Computed values

According to PBEsol on HSE06 geometries, the model's 2 In atoms bonded to four O in the amorphous InGaZnO4 in a stack of bilayer of a-SiO2 on top of a-InGaZnO4 (remark: atoms' shifts narrowly missed their lab check; one small model of the interface) has an average initial-state indium 3d core-level binding energy shift with respect to the mean line position within the amorphous InGaZnO4 of 0.30 eV, a min. initial-state In 3d CLS (vs. a-InGaZnO4 interior average) of 0.18 eV and a highest initial-state contribution to the indium 3d binding-energy shift relative to the mean line inside the a-InGaZnO4 of 0.41 eV.
According to r²SCAN, N replacing O (N_O) in α-quartz SiO2 in No. 154 (M_tot = 1 μ_B at q = 0, M_tot = 0 μ_B at q = -1) (remark: from an extrapolated curve; such barriers missed their lab check, and real ones can be far lower) has a classical thermal barrier for hole capture from the 1D configuration-coordinate model, starting charge state -1 of 0.72 eV.
According to HSE06 on r2SCAN geometries, an interstitial Al atom in fluorinated silicate glass (SiOF) containing 7% F (charge state +1, averaged over cells) (remark: not checked against measurements; the glass is a bond-switching model) has a migration barrier over 10 Å from the lowest-energy site of 2.57 eV.
According to rev-vdW-DF2 on r2SCAN+rVV10 geometries, one Mo atom on free-standing pristine monolayer WSe2 in the 1H phase, under 2% biaxial tension (remark: the same calculation in r2SCAN+rVV10 missed its lab check) has an E_ads at the most favorable site, referenced to the isolated atom, positive for binding of 2.80 eV.
At the ωB97M-V/SMD//B3LYP-D4 level, the first intermediate in the aqueous cleavage of the Si-Si bond of Si(OH)2F-SiH3 (a cluster model of silicon) by HF2⁻ (3 further explicit waters, etchant at 1 mol/L, associative path; at this point: adduct) shows a WBI of the Si–Si bond to the leaving group of 0.87, an IAO partial charge of the central Si of 1.60 e and a q_IAO(leaving Si) of 0.27 e.
At the r2SCAN + T-matrix level, Si replacing Zn (Si_Zn) in zinc indium gallium oxide ZnInGaO4 in No. 160 (ordered approximant, net defect charge +2 e) (remark: not checked against measurements; the defect's scattering is probably a little low; a weak resonance can come from the cell's size; the real, disordered material conducts heat much less well) shows a ν_res for phonon scattering of 2.1 THz.
According to harmonic transition-state theory on RPBE//rev-vdW-DF2, splitting of chemisorbed CH2NH2 into adsorbed CHNH2 and a hydrogen adatom on Si-terminated Mo3Si(110) has a base-10 logarithm of the forward reaction rate constant in s⁻¹ at 200 °C of 2.8, a base-10 logarithm of the forward reaction rate constant in s⁻¹ at 300 °C of 4.5, a base-10 logarithm of the forward reaction rate constant in s⁻¹ at 400 °C of 5.7 and a lg(k_rev/s⁻¹) at 300 °C, site-normalised, unit coverages of 10.0.
At the transition-state theory on RPBE//r2SCAN+rVV10 level, the ligand transfer F* + SiCl2(CH3)2 → Cl* + SiFCl(CH3)2, which hands Cl to a top Al atom (originally bonded to 5 F) on amorphous form of AlF3 (surface area of 1.39 nm² per cell) (remark: r2SCAN+rVV10 missed its lab check on barriers; a higher saddle may lie on the way; one site of one small amorphous model; the barrier may be largely the molecule's release from another site) shows a common logarithm of the reaction frequency per free site in s⁻¹ at 150 °C, gas supplied at 1 Torr of -13.1, a common logarithm of the reaction frequency per free site in s⁻¹ at 250 °C, gas supplied at 1 Torr of -10.6, a common logarithm of the reaction frequency per free site in s⁻¹ at 350 °C, gas supplied at 1 Torr of -8.8, a log10(k/s⁻¹) from the adsorbed state at 150 °C of -2.5, a log10(k/s⁻¹) from the adsorbed state at 250 °C of 0.3 and a log10(k/s⁻¹) from the adsorbed state at 350 °C of 2.1.
According to r2SCAN+rVV10, a polar o-phase (Pca21) HfO2 (001) film with 6 layers of metal ions and vacuum on both sides (polar axis [001], (1×2) surface cell of 52 Å² with 3 × (F⁻ adsorbed on the P+ surface, F substituted for O on the P− surface)) (remark: not checked against measurements; includes the effect of the field from its faces' net charge; it may have no barrier to the lower form; only metastable) has a half the slab's total excess 2D stress along the 5.01 Å lattice vector (tensile positive) of 1.16 N/m, an excess in-plane normal force per unit width per face perpendicular to the 5.01 Å cell edge (positive in tension) of 0.75 N/m and a per-face excess shear stress magnitude along the 5.01 Å cell vector of 2.13 N/m.
According to HSE06 on r2SCAN+rVV10 geometries, vacancy-compensated Ba-doped Pca2₁ HfO2, Ba on 3.12% of cation sites and vacancies on 1.56% of O sites (polar-phase (111) in-plane lattice, ε_∥ = +3%, this phase in its lowest-energy epitaxial orientation, single quasirandom Hf31BaO63 supercell) (remark: not checked against measurements) has a calculated band-gap energy (counting any defect levels) of 5.62 eV.
According to PBEsol on r2SCAN+rVV10 geometries, a vacancy of O at the 180° domain wall on (110) in polar orthorhombic (Pca21) Hf0.5Zr0.5O2 (with the tetragonal pattern reversed and the polar layers in register, cations ordered in planes that alternate along c, charge 0, defect at (0.25, 0.75, 0.25) of the non-polar parent's cell, 3-fold O site, one defect per 74 Å² of wall, wall moving with oxygen crossing the cation plane) (remark: not checked against measurements; depends on the cell's width) has a barrier to the wall stepping through the defect in the more favourable direction of 0.226 eV, a barrier to the wall stepping through the defect in the less favorable direction of 0.454 eV, a maximum cumulative energy rise as the domain wall passes the defect, easier direction of 0.543 eV, an overall DW propagation barrier across the defect site (harder direction) of 0.544 eV and a pristine-wall migration barrier for the same area of wall of 0.256 eV.
At the LAK on r2SCAN geometries level, an O atom (bonded to 2 In and 2 Zn; 3.50 Å from the defect) at an O vacancy (charge +2; the missing O was bonded to 2 In and 2 Zn; nearest metals Zn at 2.3 Å, In at 2.4 Å, Zn at 2.5 Å, In at 2.6 Å and Zn at 3.0 Å) in amorphous 5:1:6 indium-gallium-zinc oxide (remark: such values missed their lab check; a learned potential made the glass; the sign means little, as η is near 1) shows an electric quadrupole coupling constant C_Q of the O-17 nucleus of -2.69 MHz.